* Si–O bond cleavage of Si(C2H5)(CH3)2–OSiH3 by HF in aqueous solution (cluster model of a silylated oxide or low-k dielectric film), 3 further explicit waters, etchant at 1 mol/L, direct path with no adduct: ωB97M-V/SMD//B3LYP-D4 (remark: this method missed its lab check) Gibbs energy of the reactant complex relative to the separated reactants (25 °C) 26.6 kJ/mol, Gibbs energy of the transition state relative to the separated reactants (Si-F forms, Si-O breaks and 4 H transfers, 25 °C) 105.2 kJ/mol, Gibbs energy of the product complex relative to the separated reactants (25 °C) 18.0 kJ/mol
* Si-O bond-cleavage reaction of Si(C(CH3)3)(OH)2-OSiH3 with H3PO4 in aqueous medium (cluster model of low-k film or silane monolayer), 3 further explicit waters, etchant at 1 mol/L, associative path: ωB97M-V/C-PCM//B3LYP-D4 (remark: this method missed its lab check) Gibbs energy of the product complex relative to the separated reactants (25 °C) 23.5 kJ/mol